Computed values

DFT-r2SCAN run on Ta3Pd2 (103) surface (I4/mmm, no. 139), terminated by Ta over Ta and Pd finished: vacuum work function = 3.87 eV
DFT-HSE06 run on Ba8In8O19 (110) surface (Cm, no. 8), terminated by Ba over O and In2O3, from the bulk band edges finished: ionisation energy = 4.18 eV
r²SCAN+rVV10 with HSE06 band edges run on hexagonal CsCdBr3, V_Cd defect (remark: further charges may be stable) finished: full width at half maximum of the emission band at room temperature for electron capture at charge -1 = 0.66 eV
DFT-r2SCAN run on Ba4Sr8Ca (10-11) surface (R-3m, no. 166), terminated by Sr over Ba, Sr, Sr, Ba, Sr and Ca finished: direction-averaged surface stress (tensile positive) = 0.0 N/m
r²SCAN with HSE06 band edges run on Nb2NiRuSn2 (I-42d, no. 122), Ga_Sn defect, growth conditions giving the lowest defect formation energy finished: defect formation energy at mid-gap = 0.95 eV
DFT-HSE06 run on C12H12CdCl2N2O2 (P-1, no. 2), V_C defect, 2i position, fractional coordinates 0.41, 0.83, 0.52 finished: donor level (+/0) above Ev = 0.14 eV, donor level (+/0) below Ec = 3.51 eV
DFT-r2SCAN run on CaNiGe (101) surface (P4/nmm, no. 129), terminated by Ge over Ni finished: vacuum work function = 4.09 eV
DFT-HSE06 run on SrMg2As2 (10-12) surface (P-3m1, no. 164), terminated by a half layer of Sr over Mg, from the bulk band edges finished: ionisation energy = 3.65 eV
DFT-r2SCAN run on thortveitite-type Er2Si2O7 (110) surface, terminated by 2 O over Er, from the bulk band edges (remark: 4f levels left out) finished: ionisation energy = 7.30 eV
r²SCAN+rVV10 run on TlSe-type InGaTe2 (I4/mcm), (101) surface, ending in Te over InGa finished: specific surface energy = 0.46 J/m²
r²SCAN+rVV10 with HSE06 band edges run on KInBr3 (P-3, no. 147), H_i defect finished: ZPL energy for hole capture by the 0 charge state = 2.19 eV, relaxation energy E_rel (hole capture, initial charge 0) = 0.86 eV, vertical emission energy for radiative hole capture by the 0 state = 1.34 eV, emission linewidth at room temperature for hole capture by the 0 charge state = 0.50 eV
DFT-HSE06 run on wolframite InNbO4, In_Nb defect finished: 0–0 transition energy for electron capture starting from charge state -1 = 3.47 eV, Franck–Condon shift for electron capture at charge -1 = 1.21 eV, avg. phonon energy (e⁻ capture at q = -1) = 49 meV, HR factor S, lower limit (e⁻ capture, charge state -1) = 24.9, classical barrier for nonradiative electron capture in the -1 charge state = 1.06 eV, luminescence peak if a centre of charge -1 captures an electron radiatively = 2.27 eV